First-principles data

Crystal, Space group, Case, Method, Defect formation energy [eV]
TlMnSbI6, P312, "neutral Li in an interstitial position (Li_i), 27-atom cell, from the pure elements", r²SCAN, -0.74